{"compound": "TaRu2RhAl2", "space_group": "P4mm", "method": "SOGGA", "electronic DOS in a window of about ±0.2 eV centered on the Fermi energy [states/eV per atom]": 0.478}
{"compound": "As2La3N", "space_group": "No. 71", "method": "DFT (r2SCAN)", "electronic DOS in a window of about ±0.2 eV centered on the Fermi energy [states/eV per atom]": 0.077}
{"compound": "AuCu4Sb", "space_group": "No. 216", "method": "DFT (LDA)", "electronic DOS in a window of about ±0.2 eV centered on the Fermi energy [states/eV per atom]": 0.222}
{"compound": "AgAl3CuLa", "space_group": "No. 187", "method": "hybrid DFT (HSE06)", "electronic DOS in a window of about ±0.2 eV centered on the Fermi energy [states/eV per atom]": 0.242}
{"compound": "InPd3", "space_group": "No. 221", "method": "mBEEF", "electronic DOS in a window of about ±0.2 eV centered on the Fermi energy [states/eV per atom]": 0.782, "avg. Fermi velocity vF [10⁵ m/s]": 3.693}
{"compound": "NiPdSi2", "space_group": "No. 123", "system": "in the unit cell of PdNiGa2", "method": "MS-PBEl", "electronic DOS in a window of about ±0.2 eV centered on the Fermi energy [states/eV per atom]": 0.372, "avg. Fermi velocity vF [10⁵ m/s]": 6.729}
{"compound": "AlNb6Pt", "space_group": "No. 200", "method": "optPBE-vdW", "electronic DOS in a window of about ±0.2 eV centered on the Fermi energy [states/eV per atom]": 1.521}
{"compound": "Ag8Re", "space_group": "No. 139", "method": "optB86b-vdW+SOC", "electronic DOS in a window of about ±0.2 eV centered on the Fermi energy [states/eV per atom]": 0.629, "largest atomic spin magnetic moment [μB]": 1.150, "maximum on-site orbital magnetic moment (absolute value) [μB]": 0.284}